According to hybrid DFT (HSE06), H_i point defect near the interface of a-Hf0.5Zr0.5O2 on a-SiO2 (within amorphous Hf0.5Zr0.5O2, 4.5 Å off interface 1, attached to 1 O in charge state q = +2, to 1 Hf and 1 Zr in charge state q = -2) (remark: one site in one model; a metastable level; the H stays a proton, with its electrons on the stack's own atoms; its depth differs with its charge; this method missed its lab check; includes rebonding) has a charge transition level above the a-Hf0.5Zr0.5O2 VBM for -1 → 0, at the fixed geometry of the initial charge state of 0.14 eV, a reorganisation energy released in charge state 0 after vertical charge transition from -1 of 2.45 eV and a mass-weighted structural difference between the equilibrium geometries in charge states 0 and -1 of 8.6 amu^½ Å.